{"formula": "(11-20)-oriented ordered Hg0.5Zn0.5S surface", "sg": "P3m1, #156", "case": "thickness t = 5.9 Å", "xc": "DFT-PBEsol", "electron affinity [eV]": 4.16}
{"formula": "(100)-oriented ordered Hf0.5Ti0.5O2 surface", "sg": "C2/m, #12", "case": "thickness t = 6.0 Å", "xc": "DFT-PBEsol", "electron affinity [eV]": 3.96}
{"formula": "(100)-oriented YSc2InN4 surface", "sg": "I4/mmm, #139", "case": "thickness t = 11.6 Å", "xc": "DFT-PBEsol", "electron affinity [eV]": 2.92}
{"formula": "GST225 (Ge2Sb2Te5)", "sg": "Cm, #8", "case": "(010) slab, thickness t = 6.0 Å", "xc": "DFT-r2SCAN", "electron affinity [eV]": 3.72}
{"formula": "(010)-oriented ordered Sb2Se1.5Te1.5 surface", "sg": "C2/m, #12", "case": "thickness t = 6.2 Å", "xc": "WC", "remark": "doubtful: the cell's symmetry or starting geometry may have kept it from a lower structure", "electron affinity [eV]": 4.57}
{"formula": "(100)-oriented Ga2AlAs3 surface", "sg": "I-4m2, #119", "case": "thickness t = 4.1 Å", "xc": "DFT (LDA)", "electron affinity [eV]": 3.78}
{"formula": "MgZnSe2", "sg": "R-3m", "case": "(10-10) surface, 7.7 Å film", "xc": "DFT-r2SCAN", "electron affinity [eV]": 4.49}
{"formula": "wurtzite ZnS", "sg": "P63mc", "case": "(11-20) surface, 7.6 Å film", "xc": "DFT-PBE", "electron affinity [eV]": 3.38, "experiment": "ZnS (phase not stated): electron affinity = 3.8 eV"}
{"formula": "cotunnite-type CaH2", "sg": "Pnma", "case": "(010) surface, 3.5 Å film", "xc": "DFT-HSE06", "electron affinity [eV]": 1.26}
{"formula": "BiSbS3", "sg": "R3m, #160", "case": "ultrathin sheet, 2-layer", "xc": "PBE+D3(BJ)", "remark": "doubtful", "electron affinity [eV]": 5.18}
{"formula": "Cs4CdAsP", "sg": "R3m", "case": "(11-20) surface, 6.2 Å film", "xc": "HSE06@PBE", "electron affinity [eV]": 1.13}
{"formula": "(11-20)-oriented InGa2Sb2As surface", "sg": "P3m1, #156", "case": "thickness t = 8.6 Å", "xc": "DFT-PBE", "electron affinity [eV]": 3.74}